Compound  Symmetry  Functional  Remark  Result
CrPt4  I4/m  PBEsol  not the ground state  density 19.25 g/cm³; mean distance to the nearest neighbour 2.696 Å; lattice constant a 6.115 Å; lattice constant c 3.839 Å; mean distance from the Pt site to its 12 nearest neighbours 2.731 Å
BAl3AsSb3  P3m1  r2SCAN  -  density 4.299 g/cm³; mean distance to the nearest neighbour 2.496 Å; lattice constant a 4.148 Å; lattice constant c 13.79 Å; mean distance from the B site to its 4 nearest neighbours 2.429 Å
La1 Sb2  P4/nmm  PBEsol  -  density 7.253 g/cm³; mean distance to the nearest neighbour 3.204 Å; lattice constant a 4.523 Å; lattice constant c 8.561 Å; mean distance from the La site to its 9 nearest neighbours 3.299 Å
Cl1 Gd1 S1  P4/nmm  PBEsol  -  density 6.022 g/cm³; mean distance to the nearest neighbour 2.761 Å; lattice constant a 4.116 Å; lattice constant c 7.318 Å; mean distance from the Cl site to its 8 nearest neighbours 2.875 Å